- Ir4Ga3Si (Im-3m): LAK calculated band gap 0.00 eV
- NbMn2Al (#225): DFT (PBEsol) net moment 0.50 μB/atom
- Co2NiSi6 (#164), -1.2% biaxial strain in the (0001) plane: DFT (PBEsol) lattice constant a 3.728 Å, lattice constant c 9.277 Å, density 5.133 g/cm³, mean distance to the nearest neighbour 2.278 Å, shortest distance from Ni to its first shell of neighbours 2.301 Å, longest distance from Ni to its first shell of neighbours 2.359 Å
- Zr2Ti4NbN7 (#166), at 3 GPa: DFT (PBE) lattice constant a 3.084 Å, lattice constant c 52.92 Å, density 6.454 g/cm³, mean distance to the nearest neighbour 2.170 Å, shortest distance from Zr to its first shell of neighbours 2.240 Å, longest distance from Zr to its first shell of neighbours 2.250 Å